trigonal MoV4TiO9 (space group P-3) by hybrid DFT (HSE06) → E_form -2.65 eV atom⁻¹
monoclinic MoTmO4Cl (space group C2/m) by hybrid DFT (HSE06) (remark: 4f levels left out) → computed lowest direct bandgap 4.10 eV
Co2Ni5Ga4Sb4 (space group R3m) by hybrid DFT (HSE06) → computed band gap 0.00 eV
monoclinic Ni4CuO5 (space group C2/m) by r²SCAN+U → E_form -1.11 eV atom⁻¹
tetragonal Cu3BiSe4 (space group I-42m) by DFT (r2SCAN) → mass per unit volume 6.36 g/cm³, formation energy ΔEcp relative to the most competing phases 38 meV atom⁻¹, crystal binding energy relative to isolated atoms 3.24 eV atom⁻¹, electronic density of states at the Fermi level N(EF) 0.56 per eV per atom
hexagonal In3Y2LuO9 (space group P63cm) by hybrid DFT (HSE06) → computed lowest direct bandgap 3.81 eV, mass per unit volume 6.74 g/cm³, formation energy ΔEcp relative to the most competing phases 9 meV atom⁻¹
trigonal Hf5N6 (space group P-3m1) by DFT (r2SCAN) → total magnetic moment per atom 0.00 μB per atom
BaYAgSe3 (space group Cmcm) by DFT (r2SCAN) → G 24 GPa, Young modulus 63 GPa
triclinic RuHf16Zn15O48(011) surface (space group P1) by DFT (r2SCAN) (remark: perhaps lowered by a distortion) → surface energy σ 1.57 J m-2
schafarzikite-type zinc antimonite by DFT (r2SCAN) → particle elongation (Gibbs–Wulff construction) 2.14, degree of flatness of the equilibrium particle shape 1, area fraction of the dominant facet family in the Wulff shape 61 %, Wulff-averaged surface energy 0.33 J m-2, formation energy ΔEf for a 5 nm crystallite -1.433 eV atom⁻¹, equilibrium crystal shape (ECS) sphericity Ψ 0.82
Ti2Ge (space group P63/mmc) by DFT (r2SCAN) → total magnetic moment per atom 0.00 μB per atom
monoclinic V12CuLi9Na2O36 (space group C2) by DFT (r2SCAN) → mean atomic volume 12.5 Å³ per atom
orthorhombic Cu2GeTe2S (space group Imm2) by hybrid DFT (HSE06) → computed band gap 0.00 eV
AlOF (space group Pnma) by hybrid DFT (HSE06) → computed lowest direct bandgap 7.32 eV
orthorhombic Be3ZnTe4 (space group Pmn21) by r²SCAN+rVV10 → total magnetic moment per atom 0.00 μB per atom
monoclinic Pd2Ba3(20-1) surface (space group C2/m) by DFT (r2SCAN) → surface energy σ 0.36 J m-2
hexagonal Sc2GdRb3O6 (space group P6322) by hybrid DFT (HSE06) → computed lowest direct bandgap 4.96 eV, computed band gap with SOC 4.93 eV
Cu3Au-type Pt3Mg(111) surface by the study of adsorption in BEEF-vdW (on RPBE's structures) → Bayesian error estimate σ for the adsorption energy of hydrogen (BEEF-vdW) 0.11 eV
orthorhombic SiS2O8 (space group Pnnm) by HSE06 with spin-orbit coupling where it matters, at 300 K → density of states effective mass for electrons mde with the HSE06 hybrid functional 0.48 m0
LaBO3 (space group Pnma), neutral O vacancy, O-rich by DFT (r2SCAN) → formation energy 6.38 eV
ScNbN2 (space group P63/mmc) by DFT (r2SCAN) → computed band gap 0.06 eV
monoclinic PtFeP6 (space group C2/m), temperature: 1600 by PET-MAD, by classical dynamics at 300 K → linear expansion coefficient α at 300 K from uMLIP molecular dynamics 6.5 ppm/°C
triclinic copper orthoborate (space group P-1) by r²SCAN+U+rVV10 → total magnetic moment per atom 0.00 μB per atom
NaSr3GaAs2Te2 (space group P21/c), Te vacancy by the study of a defect (r²SCAN+rVV10, against HSE06's band edges) → defect formation energy E_f (EF at midgap, most favorable chemical potentials) 1.77 eV